Computed values

Sb2Se2Te (R3m); rVV10 (remark: without LO-TO splitting); highest Γ-point phonon frequency 178 cm^-1